DFT results

According to GGA-PBE, the (010) HfZr$_{2}$CN$_{2}$ surface (space group Imm2, orthorhombic) (9.2-Å-thick slab) has an electronic density of states near the Fermi level (within about 0.2 eV) of 0.209 states/eV per atom.
At the LDA level, the (001) tetragonal scheelite BiVO$_{4}$ surface (8.7-Å-thick slab) (remark: doubtful: it includes the strain energy of another functional's geometry) shows a surface energy of 0.6 J/m^2.
At the LDA level, the (11$\bar{2}$0) ordered AlP$_{0.5}$As$_{0.5}$ surface (space group R3m, rhombohedral) (9.9-Å-thick slab) (remark: doubtful: it includes the strain energy of another functional's geometry) shows a surface energy of 1.0 J/m^2.
According to LDA, a two-dimensional (2D) nanosheet of Hf$_{3}$Se$_{2}$S$_{3}$Te (remark: doubtful: it includes the strain energy of another functional's geometry) has an alloy formation energy referenced to the corresponding Hf$_{3}$Se$_{5}$Te and Hf$_{3}$S$_{5}$Te sheets of -0.834 meV atom⁻¹.
At the PET-MAD-S 1.6 (machine-learned potential) level, B2NAs (space group C2/m) (remark: doubtful: it relaxed to a cell whose proportions differ from the given one's by over 8%) shows an enthalpy of formation of -0.1 eV/atom.
At the MACE-MPA-0 (machine-learned potential) level, ordered Mg$_{0.8}$Zn$_{0.2}$O (space group Immm, orthorhombic) shows an enthalpy of formation of -2.6 eV/atom.
At the GGA-PBEsol level, the (11$\bar{2}$0) NbVC surface (space group P3m1, trigonal) (6.0-Å-thick slab) shows a surface energy of 3.4 J/m^2.
At the PET-OMAD-S+D3(BJ) (machine-learned potential) level, ordered Na$_{0.5}$Li$_{0.5}$Cl (space group P4/mmm, tetragonal) shows a lowest zone-center optical phonon frequency (negative if imaginary) of 84.82 1/cm.
According to PET-OMat-S+D3(BJ) (machine-learned potential), the (110) RbNaHI surface (space group P4mm, tetragonal) (12.3-Å-thick slab) has a surface energy of 0.2 J/m^2.
According to LDA, the (100) MnP surface (space group Pnma, orthorhombic) (7.7-Å-thick slab) has a net magnetic moment μ of 1.0 μ_B/atom.
At the GGA-PBEsol level, CeHfN2 (space group P4/mmm) shows an a-axis length of 3.363 angstrom, a c-axis lattice parameter of 4.738 angstrom, a ρ of 10.74 g/cc, a mean nearest-neighbor separation of 2.369 angstrom and a shortest nearest-neighbor distance of 2.369 angstrom.
At the PET-OMat-S+D3(BJ) (machine-learned potential) level, BiSbSe$_{2}$Te (space group P2/m, monoclinic) shows a mean atomic volume of 29 Å³/atom.
According to GGA-PBEsol, the (11$\bar{2}$0) ZrNbC$_{2}$ surface (space group R$\bar{3}$m, rhombohedral) (4.8-Å-thick slab) has a WF of 3.7 eV.
At the HSE03 level, the (110) PbSn$_{4}$Se$_{5}$ surface (space group I4/mmm, tetragonal) (6.0-Å-thick slab) shows a theoretical lowest direct bandgap of 1.149 eV.
At the GGA-PBE level, the (100) Li$_{2}$Au$_{5}$ surface (space group C2/m, monoclinic) (4.7-Å-thick slab) shows a theoretical band-gap energy of 0.0 eV.
At the GGA-PBEsol level, the (100) CuZnAl$_{4}$ surface (space group I422, tetragonal) (6.2-Å-thick slab) (remark: doubtful: it includes the strain energy of another functional's geometry) shows a surface energy of 1.1 J/m^2.
According to GGA-PBE, a (100) thin film of ordered Ga$_{0.25}$Al$_{0.75}$ (around 13 Å thick, {211} surface in the parent cubic setting) has a WF of 4.2 eV.
At the PBE+D3(BJ) level, Pt3S2Se4 (space group P3m1) shows an electronic density of states near the Fermi level (within about 0.4 eV) of 0.214 states/eV per atom.
According to GGA-PBE, LiAg (space group I4$_{1}$/amd, tetragonal) has an enthalpy of formation of -0.2 eV/atom.
According to r²SCAN, the (10$\bar{1}$0) B4 MgS surface (10.5-Å-thick slab) has a theoretical band-gap energy of 3.9 eV.
At the LDA level, a two-dimensional (2D) nanosheet of Ga$_{3}$SeS$_{2}$ shows an electron affinity (EA) of 3.7 eV.
According to WC, the (11$\bar{2}$0) Ca$_{2}$F$_{3}$Cl surface (space group R3m, rhombohedral) (3.9-Å-thick slab) has an electron affinity (EA) of 0.9 eV.
At the GGA-PBE level, the (100) YCuCoP$_{2}$ surface (space group I$\bar{4}$m2, tetragonal) (3.9-Å-thick slab) shows a WF of 4.5 eV.
At the LDA level, LiSbSe$_{2}$ (space group Cm, monoclinic) (remark: doubtful: the gap is so narrow that the bands may be crossed or inverted) shows a theoretical band-gap energy of 0.0 eV.